## zirconium substituting for aluminum near the interface of amorphous ZrO2 on amorphous Al2O3, 2.0 Å into the amorphous Al2O3 from interface 1, at a site bonded to 5 O, Fermi level at the VBM of amorphous ZrO2, against hcp Zr and fcc Al
HISS results
remark: one site in one model; a hybrid's energy for a metal is a doubtful reference; not checked against measurements
formation energy for a defect charge of +1: -4.91 eV

## O interstitial in amorphous In-Ga-O (In:Ga = 2:1), where it rests as peroxide at charge 0, bond lengths O–In 2.18, 2.23, 2.26 Å on one oxygen end and O–In 2.17, 2.43, 2.56 Å on the other
DD-PBE0 results
remark: a learned potential made the glass; not checked against measurements, and a related check on crystals missed; a single hole may be bound too weakly; one site in one model; a lower form of another sort isn't counted
correlation energy U including structural relaxation: -1.38 eV

## a-InGaZnO4 terminated by OH at an areal density of 6.9 nm⁻², band of the Si-H stretch of SiH2 bonded to N and O (the lower in wavenumber of 2 such; one mode per cell) at the reacting site before the step O-SiH2(NHtBu)* + H2O → O-SiH2(OH)* + tBuNH2 (earlier: SiH2(NHtBu)2 binds at O-H and loses NHtBu as tBuNH2), in-plane cell area of 1.2 nm²
r2SCAN+rVV10 results
remark: such values missed their lab check in r2SCAN+rVV10; one small patch, and a learned potential made the glass
harmonic wavenumber: 2155 1/cm
Morse-estimated fundamental ν01: 2077 1/cm
harmonic frequency of the deuterated isotopologue (D replacing H): 1548 1/cm

## Si(001)-2×1 with adsorbed H on all spectator sites, band of the bend of GeH bonded to Ge and two Si (4 modes per cell) at the reacting site after the step Cl* + H* → HCl(g) (with one atom from each of two neighbouring top atoms that aren't dimerised (GeH-Cl and GeH-H); each site atom also has an outer H), in-plane cell area of 2.4 nm²
r2SCAN+rVV10 results
remark: not checked against measurements; the product may have lower forms
IR intensity per cell with the field normal to the surface: 0.2 km/mol

## wurtzite AlN [P63mc], C on N's site next to Zr on Al's site, charge +1, spin 1/2, about C3v symmetry, nucleus: N with 4 Al at 1.89 to 1.90 Å, 2.94 Å from the atom with the most spin, mean of 3 alike
PBEsol on HSE06 geometries results
remark: the sign means little, as η is near 1
¹⁴N NQCC: 0.30 MHz

## zinc-blende ZnSe [F-43m], chlorine–indium defect pair (Cl_Se–In_Zn), lowest-energy configuration for each charge state
HSE06 results
remark: not checked against measurements
relaxation volume in charge state 0: 12.5 Å³
lowest (most negative or least positive) strain derivative of the formation energy among defect orientations, (001) biaxial tension, q = 0: -78 meV/%
max. slope of formation energy vs. (001) biaxial tensile strain across orientational variants of the defect, charge 0: 32 meV/%
strain derivative of the defect formation energy for uniaxial stress along [110] (tensile strain positive), charge state 0, minimum over defect orientations: -45 meV/%
rate of change of the formation energy with uniaxial-stress tensile strain along [110], q = 0, highest value over orientations: 51 meV/%

## Ge(001)-(2×1) with all other surface sites capped by H, reaction Ge2H6(g) → Ge2H5* + H* (dissociative adsorption; Ge2H5 goes to the Ge atom and H to the Sn atom) at the two atoms of one dimer (bare Ge and bare Sn), A = 2.56 nm² per surface cell
rev-vdW-DF2//r2SCAN+rVV10 results
remark: r2SCAN+rVV10 missed its lab check on barriers
Ea from the adsorbed state: 0.86 eV
energy of the transition state above the separated reactants: 0.37 eV
ΔE‡_rev: 1.49 eV
overall kinetic barrier (largest cumulative energy climb between any state and a later one): 0.86 eV

## an antiparallel bilayer of H-WTe2 on HfS2 in AbC BaB stacking, sites lettered from the bottom, anions in capitals, strained to a common lattice
optB86b-vdW results
remark: not checked against measurements; rough, as the gap is nearly or fully closed; a negative gap means that bands overlap
calculated VBM–CBM gap: 0.0 eV

## c-indium(III) oxide, nitrogen replacing oxygen (N_O), [defect] = 1×10²⁰ cm⁻³, q = -1, ignoring scattering from mobile carriers
HSE06 (partly with r2SCAN force constants) + T-matrix and Boltzmann transport results
remark: the same calculation in r2SCAN missed its lab check on dopants that give free carriers; the defect's scattering is probably a little low
κph at 300 K for a 20 nm phonon-boundary scattering length: 3.74 W m⁻¹ K⁻¹
κph at 300 K for a 100 nm phonon-boundary scattering length: 6.16 W m⁻¹ K⁻¹
κph at 300 K for a 1000 nm phonon-boundary scattering length: 10.2 W m⁻¹ K⁻¹

## ZB indium phosphide, carbon–phosphorus defect pair (C_P–P_In), charge +1, C3v symmetry, local vibrational mode: the 7th highest of 8 found about its light atoms, in a phonon gap
r2SCAN results
remark: further local modes may be missing
fraction of the mode's kinetic energy on an In atom 2.38 Å from the defect's C (smaller fraction of 2 such atoms): 0.02
angle between ⟨111⟩ and the displacement of the defect P atom: 15 °

## molybdenum [Im-3m], Ti-B pair (Ti on Mo's site and interstitial B), supercell size: 108 sites
r2SCAN results
remark: not checked against measurements; the interaction reaches far, so further shells and periodic images may matter
binding energy of the lowest-energy configuration found (positive = attractive): 0.098 eV

## N on O's site in amorphous In-Ga-Zn oxide (In:Ga:Zn = 1:4:1), at an O site originally bonded to Ga at 1.85 Å, Ga at 1.91 Å, Ga at 2.01 Å
DD-PBE0 results
remark: a learned potential made the glass; not checked against measurements, and a related check on crystals missed; one site in one model; includes a lasting rearrangement of the glass
reaction energy for filling the oxygen vacancy with ½N2 (charge state 0 → -1, Fermi level at the CBM, negative if favorable): -1.09 eV
reaction energy for filling the oxygen vacancy with ½N2 (charge state +2 → -1, Fermi level at the CBM, negative if favorable): -2.01 eV

## HfZrO4 [Pc], W on Hf's site next to Y on Hf's site, polar orthorhombic phase, Hf and Zr in alternate (001) planes, charge 0, spin 1/2, about C1 symmetry, nucleus: Y with 7 O at 2.15 to 2.36 Å, part of the defect, 3.8 Å from the atom with the most spin
HSE06 results
remark: hardly checked against measurements for such a metal; the isotropic part lacks core polarization
smallest-magnitude principal value of the ⁸⁹Y hyperfine tensor: 0.04 MHz
intermediate-magnitude principal value of the ⁸⁹Y hyperfine tensor: 0.07 MHz
largest-magnitude principal value of the ⁸⁹Y hyperfine tensor: -0.12 MHz

## Si-Si bond of Si(OH)-Si at a corner of an H-terminated ten-atom silicon cluster (a (111) surface model), oxidized by H2O2 in the presence of NH3 in water, +3 explicit H2O, [preassociated etchant] = 1 M, stepwise oxidation
LC-ωPBE-D3(BJ)/SMD//B3LYP-D4 results
remark: this method missed its lab check
complexation free energy at 25 °C (reactant complex minus separated reactants): 14.1 kJ mol⁻¹
Gibbs free energy of the first transition state (Si-O bond formation) relative to the separated reactants at 25 °C: 47.9 kJ mol⁻¹
Gibbs free energy at 25 °C of adduct intermediate Int1 referenced to the infinitely separated reactants: 47.3 kJ mol⁻¹
Gibbs free energy change at 25 °C from the separated reactants to the second intermediate, with the bond broken and a new group bonded to the central atom: 76.9 kJ mol⁻¹
relative Gibbs energy of the post-reaction complex (25 °C, separated reactants as zero): -478.3 kJ mol⁻¹

## gas-phase reaction RuCl2(CO)3 + HI → RuClI(CO)3 + HCl
PW6B95-D3(BJ)//ωB97X-D3(BJ) results
remark: the same calculation in ωB97M-V missed its lab check on transition metals' reaction enthalpies
heat of reaction ΔH at 298 K: -36.1 kJ mol⁻¹

## amorphous In-Ga-Zn-O (In:Ga:Zn = 2:3:1), O atom (bonded to 2 Ga and 1 Zn; 3.32 Å from the defect) at an O vacancy holding one H (charge +1; as H on metal; the missing O was bonded to 1 In, 2 Ga and 1 Zn; nearest metals Ga at 1.8 Å, Zn at 2.2 Å, In at 2.4 Å, Ga at 3.1 Å and Zn at 3.5 Å)
HSE06 on r2SCAN geometries results
remark: such values missed their lab check; a learned potential made the glass; includes a lasting rearrangement of the glass
¹⁷O quadrupole coupling constant (C_Q): 6.26 MHz

## diffusion of the interstitial N in bulk NiAl
RPBE results
remark: the same calculation in r2SCAN missed its lab check
energy barrier for migration: 0.41 eV

## a-ZnSnO3, reaction Sn-O + H2O → Sn-OH + H-O of one molecule with one Sn-O bond, for one 2.15 Å Sn–O bond chosen for a low-energy transition state, attacked Sn bonded to 6 O, leaving O bonded to 2 Sn and 1 Zn at 102° and 103° to that bond
transition-state theory on r2SCAN+rVV10 results
remark: not checked against measurements; a learned potential made the glass; other bonds change too; the attacked bond doesn't fully break; no tunnelling or back reaction
pre-exponential factor including the ZPE term at 25 °C (log10 of the value in s⁻¹): 14.2
pre-exponential factor including the ZPE term at 400 °C (log10 of the value in s⁻¹): 13.7
pre-exponential factor including the ZPE term at 900 °C (log10 of the value in s⁻¹): 13.6

## MoC [P-6m2], Fe migration by the vacancy mechanism, on C's site, paired with a vacancy of C
r2SCAN results
remark: this method missed its lab check; a lower path may be missing
extrinsic diffusion activation energy (fixed vacancy concentration): 2.35 eV

## amorphous In-Ga-Zn oxide (In:Ga:Zn = 1:1:2), Zn atom (bonded to 4 O; 3.22 Å from the defect) at an O vacancy with one H 3.1 Å away (charge -1; as H on metal; the missing O was bonded to 1 In, 1 Ga and 2 Zn; the metals nearest to the vacant site are In at 1.7 Å, In at 2.1 Å, Zn at 2.2 Å, Ga at 2.7 Å and Zn at 3.2 Å)
r2SCAN results
remark: such values missed their lab check; a learned potential made the glass; metals trap two of the electrons, and in HSE06 such forms are almost never as stable as charge +1; includes a lasting rearrangement of the glass
QCC C_Q for Zn-67: 13.8 MHz
asymmetry parameter of the nuclear quadrupole interaction: 0.28

## gas-phase oxidative addition of SiH2Cl2 to Ir(Me-amd)(CO)2 to give IrH(Me-amd)(SiHCl2)(CO)2, Me-amd: N,N'-dimethylacetamidinate
ωB97M-V//ωB97X-D3(BJ) results
κ_Eck at 100 °C for the highest-lying TS: 1
κ_Eck at 200 °C for the highest-lying TS: 1
κ_Eck at 300 °C for the highest-lying TS: 1
κ_Eck at 400 °C for the highest-lying TS: 1

## diamond (carbon), substitutional oxygen atom (O_C), total magnetic moment 0 μB for q = 0 and 1 μB for q = -1
DD-r2SCAN results
remark: the spin is unsure; may be a broken-symmetry spin state
acceptor level (0/-) above Ev: 4.36 eV
acceptor level (0/-) below Ec: 1.22 eV
lab value: C60 (Fm-3m): defect level below the conduction band 0.3 eV (film, for O, acceptor-like recombination centre)

## reaction Zr(CH3O)(MeCp)2* → Zr(CH3O)(MeCp)* + (MeCp)* on Si-terminated ZrSi2(021) (axes c < a < b)
harmonic transition-state theory on optB88-vdW//rev-vdW-DF2 results
remark: the same calculation in rev-vdW-DF2 missed its lab check on barriers; a much lower path may exist
log10(k1/s⁻¹), forward step, T = 200 °C: 1.7
log10(k1/s⁻¹), forward step, T = 300 °C: 3.7
log10(k1/s⁻¹), forward step, T = 400 °C: 5.1
log10 of the backward rate constant in site⁻¹ s⁻¹ at 300 °C and unit coverages: -1.7

## RhCl(PF3)2* + BH2* → Rh(PF3)2* + BH2Cl* on Rh(211)
harmonic transition-state theory on optB88-vdW//rev-vdW-DF2 results
remark: the same calculation in rev-vdW-DF2 missed its lab check on barriers; a bond is so stretched that an adsorbate may be little more than its pieces; the barrier may be far too high, as the path may not begin at the reactant's lowest pose; the path may not begin at the reactant's pose; no saddle, as the path falls straight to the products
log10 of the forward rate constant in s⁻¹ at 200 °C, per site at unit coverages: 3.7
log10 of the forward rate constant in s⁻¹ at 300 °C, per site at unit coverages: 5.2
log10 of the forward rate constant in s⁻¹ at 400 °C, per site at unit coverages: 6.2

## sapphire (aluminum oxide), carbon–carbon defect pair (C_O–C_O), charge state +1, total spin 1/2, approximate point group C1
PBEsol on HSE06 geometries results
summed spin population Σρ(Al): 0.25 electrons
summed spin population Σρ(C): 0.59 electrons
summed spin population Σρ(O): 0.15 electrons

## pristine GaAs(110), etch step *AsH + HF(g) → F (on 1 Ga) + *AsH-H (HF splitting its H-F bond; once the site has reacted with 1 HF), simulation cell of 1.35 nm²
rev-vdW-DF2//r2SCAN+rVV10 results
remark: not checked against measurements
Ea (from the adsorbed state): 1.23 eV
ΔETS vs. isolated reactants: 0.39 eV
backward activation energy Ea,b: 0.41 eV

## m-zirconium dioxide, fluorine–hafnium defect pair (F_O–Hf_Zr), charge 0, spin 1/2, on the O site with 3 Zr at a mean 2.09 Å, about C1 symmetry, nucleus: O with 4 Zr at 2.16 to 2.26 Å, 4.0 Å from the atom with the most spin
r2SCAN on HSE06 geometries results
remark: in a test radical the isotropic part was over 25% off the all-electron value
¹⁷O isotropic hyperfine coupling constant: -2.33 MHz
anisotropic part b of the ¹⁷O hyperfine interaction (A∥ = a_iso + 2b): -2.48 MHz

## 4H-silicon carbide, magnesium–vacancy defect pair (Mg_Si–V_Si), at the h site of Si and the k site of Si, spin moment 2 μB in charge state -2 and 3 μB in charge state -3
HSE06 results
remark: the same atoms are lower as another defect; the spin is unsure; may be a broken-symmetry spin state; the pair isn't bound at some charges; such values missed their lab check
Franck–Condon energy EFC in final charge state -2, from the ground-state geometry of initial charge state -3: 0.24 eV
electron–phonon coupling strength (Huang–Rhys factor) in charge state -2, from the geometry of charge state -3: 3.6
effective phonon energy ħΩ in charge state -2, along the -2/-3 configuration coordinate: 52 meV
Franck–Condon energy EFC in final charge state -3, from the ground-state geometry of initial charge state -2: 0.24 eV
electron–phonon coupling strength (Huang–Rhys factor) in charge state -3, from the geometry of charge state -2: 3.6
effective phonon energy ħΩ in charge state -3, along the -2/-3 configuration coordinate: 53 meV

## β-Si3N4(0001) with NH2 and NH coverages of 6.0 and 6.0 nm⁻², band of the bend of NH bonded to two Si (the higher in wavenumber of 2 such; 3 modes per cell) at the reacting site after the step N-H* + SiHCl3 → N-SiHCl2* + HCl, in-plane cell area of 1.5 nm²
PBEsol results
remark: not checked against measurements; the product may have lower forms; rough, from few k-points
IIR per cell (in-plane, x + y): 510 km/mol

## TMS-functionalized SiO2(101) (α-cristobalite, 2.4 OTMS and 2.4 OH per nm²), band of the symmetric Si-C stretch of CH3 bonded to Si (mixed with the symmetric Si-O stretch of O bonded to two Si; 4 modes per cell), in-plane cell area of 1.6 nm²
PBEsol results
remark: not checked against measurements; one of several forms of this termination; less sure, as it couples to atoms that were held; rough, from few k-points
IIR per cell (in-plane, x + y): 15 km/mol

## amorphous Ga-Zn-O with Ga:Zn = 2:1, O atom (bonded to 2 Ga and 1 Zn; 2.92 Å from the defect) at an O vacancy with one H 3.5 Å away (charge -1; as H on metal; the missing O was bonded to 2 Ga and 1 Zn; the metals nearest to the vacant site are Ga at 1.3 Å, Ga at 1.8 Å, Zn at 2.1 Å, Ga at 3.2 Å and Ga at 3.5 Å)
LAK on r2SCAN geometries results
remark: such values missed their lab check; a learned potential made the glass; metals trap two of the electrons
¹⁷O quadrupole coupling constant (C_Q): 4.71 MHz

## gas-phase reaction TiHF3 + H2 → TiH2F2 + HF
collision-limit rate theory on PW6B95-D3(BJ)//ωB97X-D3(BJ) results
remark: the same calculation in ωB97M-V missed its lab check on rates; no saddle was found, and the real rate may be far lower
log10 of an upper limit on the rate constant (cm³ molecule⁻¹ s⁻¹) at 100 °C in the high-pressure limit: -36.9
log10 of an upper limit on the rate constant (cm³ molecule⁻¹ s⁻¹) at 200 °C in the high-pressure limit: -30.7
log10 of an upper limit on the rate constant (cm³ molecule⁻¹ s⁻¹) at 300 °C in the high-pressure limit: -26.7
log10 of an upper limit on the rate constant (cm³ molecule⁻¹ s⁻¹) at 400 °C in the high-pressure limit: -23.9